Computed values

Q: What does RPBE//rev-vdW-DF2 give for the reaction CH3N(C)CH2CH2N* → CH3NCH2CH2N* + C* on Al/Ni-terminated NiAl(110) (remark: not checked against measurements)?
A: The ΔE of reaction with adsorbates at infinite separation is 0.38 eV.

Task: estimate the harmonic transition-state theory on r2SCAN+rVV10//rev-vdW-DF2 result for the Br-transfer step from adsorbed BBr₃ to the Mo(321) surface, BBr₃* → BBr₂* + Br* (remark: the same calculation in rev-vdW-DF2 missed its lab check on barriers; no saddle, as the path falls straight to the products; a reactant or product has no intact minimum; further bonds break past the saddle).
Answer: log10 of the backward rate constant in site⁻¹ s⁻¹ at 300 °C and unit coverages 2.8

Q: What does PBEsol ΔSCF on r2SCAN+rVV10 geometries give for a C atom (bonded to H and 2 C) of intact adsorbed hexafluoroacetylacetone (enol) on amorphous InGaZnO₄ surface with OH at an areal density of 6.9 nm⁻² (adsorption density 0.86 nm⁻²) (remark: not checked against measurements; one small patch, and a learned potential made the glass; the surface is metastable, as it has a lower form; at best metastable, as a reacted form is lower; a bond of the surface opens)?
A: The C 1s core-level shift relative to C bonded to H and 2 C in gas-phase Hhfac is -2.29 eV.

Q: What does transition-state theory on optB88-vdW//r2SCAN+rVV10 give for the reaction O-H* + hexyne → O-(hexyne·H)* (hexyne = 3-hexyne) on a-HfO₂ slab with 6.7 surface OH per nm² (at a gas pressure of 10 Pa, in a 1.19 nm² simulation cell) (remark: r2SCAN+rVV10 missed its lab check on sticking probabilities; a lower path may exist; one patch of a glass that a learned potential made)?
A: The log10 of the site-normalized net reaction rate in s⁻¹ at 150 °C, with competing channels neglected is -10.8, the log10 of the site-normalized net reaction rate in s⁻¹ at 250 °C, with competing channels neglected is -9.1, the log10 of the site-normalized net reaction rate in s⁻¹ at 350 °C, with competing channels neglected is -7.9 and the log10 of the site-normalized net reaction rate in s⁻¹ at 450 °C, with competing channels neglected is -7.1.

Q: What does r2SCAN + Kubo-Greenwood on PBEsol geometries give for randomly located titanium vacancy defects (V_Ti) in titanium carbide (Fm3̄m, cubic) (concentration 12% on the titanium sublattice, 5.8 per 100 sites overall, frozen ions, orientationally averaged) (remark: not checked against measurements; many defects may have changed form on relaxing; some light atoms bonded to each other)?
A: The ρ_0 is 144 μΩ cm and the residual resistivity per unit defect concentration is 25 μΩ cm per % of sites.

Q: What does harmonic transition-state theory on r2SCAN+rVV10//rev-vdW-DF2 give for CCN(ads) → C2(ads) + N(ads) on Si-terminated PtSi(011) (axes b < a < c) (remark: the same calculation in rev-vdW-DF2 missed its lab check on barriers; the surface itself rearranges)?
A: The log10(k_f/s⁻¹) at 200 °C is -22.9, the log10(k_f/s⁻¹) at 300 °C is -16.6, the log10(k_f/s⁻¹) at 400 °C is -12.1 and the log10 of the backward rate constant in site⁻¹ s⁻¹ at 300 °C and unit coverages is -0.3.

Task: estimate the DFT-r2SCAN result for an extra F atom in amorphous Mo2C (in one cell, at the most stable site, with nearby atoms Mo 2.11, Mo 2.12, Mo 2.19, Mo 2.26 Å away, without zero-point energy) (remark: not checked against measurements; a learned potential made the glass).
Answer: solution energy E_s per dissolved atom at the energetically preferred site, from F₂ gas -2.14 eV

Task: estimate the ωB97M-V/SMD//B3LYP-D4 result for the transition state in the aqueous cleavage of the Ge-Si bond of GeH3-SiH3 (a cluster model of SiGe) by HF (3 further explicit waters, etchant at 1 mol/L, direct path with no adduct; at this point: Ge-F forms, Ge-Si breaks and H transfer).
Answer: Ge-Si WBO (bond to leaving group) 0.17, q_IAO(central Ge) 0.82 e, charge of the departing Si atom in the intrinsic atomic orbital basis -0.12 e and Wiberg bond order (WBO) of the forming germanium–fluorine bond 0.53

Q: What does LAK on r2SCAN geometries give for the nearest metal to an H on metal at an O vacancy holding one H (charge +1) in amorphous In-Ga-Zn oxide (In:Ga:Zn = 5:1:6) (remark: such values missed their lab check; a learned potential made the glass; some sites include a lasting rearrangement of the glass)?
A: The ⁶⁷Zn QCC magnitude (C_Q), avg. of 4 sites where the metal is Zn is 17.2 MHz, the smallest absolute ⁶⁷Zn quadrupole coupling constant C_Q among 4 sites occupied by Zn is 12.8 MHz, the largest absolute ⁶⁷Zn NQCC (C_Q) of 4 sites with Zn in that position is 20.6 MHz and the ⁶⁷Zn C_Q magnitude std. dev. (1σ, 4 Zn sites) is 3.2 MHz.

Task: estimate the r2SCAN + transition-state theory with a kT/h prefactor result for a Ge dangling bond (backed by two Si and one Ge) near the interface of SiO2 on relaxed Si0.5Ge0.5(001) (0.9 Å into the Si0.5Ge0.5 from interface 1, total charge 0, reaction: Ge• + H2O → Ge-OH + H) (remark: one path at one site in one model; the released atom ends up bonded, not free; the products have a lower arrangement; not checked against measurements).
Answer: log10(k_rev/s⁻¹) with zero-point energy correction at 125 °C 8.4 and log10(k_rev/s⁻¹) with zero-point energy correction at 400 °C 10.5

Task: estimate the RPBE-D3//r2SCAN+rVV10 result for Ge(100)-(2×1) with one H on each dimer atom and adsorbed SiF₄ (non-dissociative adsorption, θ = 0.78 nm⁻²) (remark: not checked against measurements).
Answer: adsorption energy (negative if bound) -0.20 eV

Task: estimate the rev-vdW-DF2 result for rutile-type rhodium dioxide (remark: not checked against measurements; open d shells are described poorly without a U).
Answer: harmonic formation free energy at 200 °C relative to solid Rh and gaseous O₂ at 1 bar -0.614 eV per atom, harmonic formation free energy at 300 °C relative to solid Rh and gaseous O₂ at 1 bar -0.549 eV per atom and harmonic formation free energy at 400 °C relative to solid Rh and gaseous O₂ at 1 bar -0.485 eV per atom